crystal & system & theory & remark & Ru 3d5/2 relative binding energy (substrate line set to zero) [eV] \\
\hline
clean RuAl(110) slab & surface Ru atom (bonded to 6 Al and 4 Ru, and to 2 C and Ni of the adsorbate; 0.2 Å above the adsorbate-free surface's top heavy atom; one of 2 alike) beside intact adsorbed NiCp2, θ = 1.00 nm⁻² & RPBE ΔSCF on r2SCAN+rVV10 geometries & its lab check passed, but had no case like this; partly dissociated, with a bond stretched by over 18% & 0.36 \\